At the r²SCAN level, AlCo$_2$Ir$_2$ZnZr$_2$ (space group P-4m2) shows a zirconium 4d density of states at the Fermi energy per eV per zirconium atom of 0.32, a cobalt 3d density of states at the Fermi energy per eV per cobalt atom of 0.27, an iridium 5d density of states at the Fermi energy per eV per iridium atom of 0.21, a zinc 3d density of states at the Fermi energy per eV per zinc atom of 0.009 and an aluminum 3p density of states at the Fermi energy per eV per aluminum atom of 0.24.
At the r²SCAN level, Sc9HfIn2 (space group P4/mmm) shows a magnitude of the spin contribution to the hafnium magnetic moment in the presence of SOC of 0.17 Bohr magnetons and a net spin magnetic moment including spin–orbit interaction of 3.75 μB per formula unit.
According to r2SCAN shifted to the HSE06 gap with spin–orbit coupling, BiLaO$_2$S (space group P2$_1$/m) has a RI (long-wavelength limit) of 2.43, a high-frequency dielectric constant of 5.92, an optical constant n at 589 nm of 2.59, a long-wavelength birefringence of 0.113, a birefringence value (Δn) at λ = 589 nm of 0.149 and a ν$_d$ of 11.
According to r2SCAN+rVV10, Ag$_2$AuSe$_4$Sn (space group I-42m) has a bulk elastic modulus of 55 GPa.
According to r²SCAN, Nb$_2$PtRh (space group I4/mmm) has a nearest-neighbour spacing d(Nb–Nb) of 2.82 angstrom and a shortest Rh–Pt bond length of 2.82 angstrom.
According to r²SCAN, F$_4$Pt (space group Fdd2) has a single-crystal elastic constant C44 of 21.2 GPa, a single-crystal elastic constant C55 of 14.4 GPa and a single-crystal elastic constant C66 of 41.0 GPa.
At the r²SCAN level, Ba$_8$Pt$_3$Si$_{43}$ (space group R32) shows a mean Bader atomic volume of barium of 25.6 Å³, a mean Bader atomic volume of platinum of 27.3 Å³ and a mean Bader atomic volume of silicon of 19.4 Å³.
At the r2SCAN+rVV10 level, C$_9$H$_{10}$Br$_2$N$_2$O$_3$ (space group P-1) shows a single-crystal elastic constant C11 of 20.2 GPa, a single-crystal elastic constant C12 of 8.6 GPa, a single-crystal elastic constant C13 of 9.9 GPa, a single-crystal elastic constant C22 of 30.9 GPa, a single-crystal elastic constant C23 of 9.0 GPa and a single-crystal elastic constant C33 of 14.2 GPa.
According to r2SCAN shifted to the HSE06 gap with spin–orbit coupling, CsF$_6$GaPb (space group P312) has an ordinary refractive index at 589 nm of 1.54 and a refractive index at 589 nm for light polarized along c of 1.50.
At the r²SCAN level, pyrochlore Dy$_2$O$_7$Ru$_2$ shows a DOS effective mass m$_d$* of the conduction band of 1.2 m_e, an effective conduction band density of states (300 K) of 3.2e+19 cm⁻³, an energy distance to the next-lowest conduction band with the same spin orientation of 0.26 eV, a valence-band hole effective mass of 2.1 m_e, a valence band DOS mass of 1.9 m_e and a VB effective density of states at 300 K of 6.8e+19 cm⁻³.
At the r²SCAN level, the 155Gd Mössbauer spectrum of Gd2PuO6 (space group Immm) shows an isomer shift δ at the Gd site referred to a source embedded in SmPd$_3$ of 0.55 mm/s, a Gd quadrupole coupling constant of 2.38 mm/s, a main component V$_{zz}$ of the EFG tensor at Gd of 5.40 ×10²¹ V/m² and a Gd quadrupolar asymmetry parameter η$_Q$ of 0.40.
At the r2SCAN+rVV10 level, C$_{19}$H$_{13}$Br$_2$N$_3$O$_2$ (space group C2/c) shows a shortest H–N bond length of 1.02 angstrom, a shortest C–H bond length of 1.08 angstrom, a shortest C–O bond length of 1.23 angstrom, a shortest C–N bond length of 1.33 angstrom, a nearest-neighbour spacing d(C–C) of 1.39 angstrom and a shortest C–Br bond length of 1.90 angstrom.